* Cu3In3Ta2S8 in C2: r²SCAN average Bader volume of Cu 13.7 Å^3, average Bader volume of In 33.0 Å^3, average Bader volume of Ta 13.8 Å^3, average Bader volume of S 29.9 Å^3
* CaNi<sub>2</sub>As<sub>2</sub> in I4/mmm: r²SCAN average Bader volume of Ca 13.2 Å^3, average Bader volume of Ni 13.4 Å^3, average Bader volume of As 20.8 Å^3
* C18H19NO2 in P-1: r2SCAN+rVV10 average Bader volume of C 10.0 Å^3, average Bader volume of H 6.7 Å^3, average Bader volume of O 18.8 Å^3, average Bader volume of N 10.9 Å^3
* Ga in Cmce: r²SCAN average Bader volume of Ga 19.2 Å^3
* LiTlIBr in P6<sub>3</sub>mc: r2SCAN+rVV10 average Bader volume of Li 4.1 Å^3, average Bader volume of Tl 33.4 Å^3, average Bader volume of I 55.7 Å^3, average Bader volume of Br 43.8 Å^3
* Ca<sub>6</sub>PuO<sub>8</sub> in Fm-3m: r2SCAN+U average Bader volume of Ca 12.1 Å^3, average Bader volume of Pu 15.4 Å^3, average Bader volume of O 17.0 Å^3
* Sn4SbAsTe2 in P2/m: r2SCAN+rVV10 average Bader volume of Sn 24.5 Å^3, average Bader volume of Sb 31.4 Å^3, average Bader volume of As 27.6 Å^3, average Bader volume of Te 35.2 Å^3
* Ti3Sn in Cmcm: r²SCAN average Bader volume of Ti 14.6 Å^3, average Bader volume of Sn 28.4 Å^3
* C6H12ClNO3 in P21: r2SCAN+rVV10 average Bader volume of C 7.0 Å^3, average Bader volume of H 4.9 Å^3, average Bader volume of O 15.7 Å^3, average Bader volume of N 12.8 Å^3, average Bader volume of Cl 32.5 Å^3
* Sc2Co17C2 in C2/m: r²SCAN average Bader volume of Sc 10.6 Å^3, average Bader volume of Co 11.8 Å^3, average Bader volume of C 9.9 Å^3
* La<sub>2</sub>Ir<sub>2</sub>Ga in Immm: r²SCAN average Bader volume of La 21.4 Å^3, average Bader volume of Ir 25.2 Å^3, average Bader volume of Ga 17.8 Å^3
* Ti<sub>4</sub>CuGa<sub>3</sub> in P4/mmm: r²SCAN average Bader volume of Ti 11.7 Å^3, average Bader volume of Cu 17.3 Å^3, average Bader volume of Ga 19.0 Å^3
* Rb<sub>2</sub>CuICl<sub>3</sub> in Aea2: r2SCAN+U+rVV10 average Bader volume of Rb 27.9 Å^3, average Bader volume of Cu 11.6 Å^3, average Bader volume of I 51.2 Å^3, average Bader volume of Cl 30.6 Å^3
* Ca<sub>4</sub>Pd<sub>2</sub>Ga<sub>3</sub> in C2/m: r²SCAN average Bader volume of Ca 16.9 Å^3, average Bader volume of Pd 28.2 Å^3, average Bader volume of Ga 30.3 Å^3
* BaCaF<sub>4</sub> in P4/mmm: r²SCAN average Bader volume of Ba 23.2 Å^3, average Bader volume of Ca 12.2 Å^3, average Bader volume of F 15.5 Å^3
* YHf<sub>2</sub>Co<sub>2</sub> in I4/mmm: r²SCAN average Bader volume of Y 16.5 Å^3, average Bader volume of Hf 17.0 Å^3, average Bader volume of Co 22.4 Å^3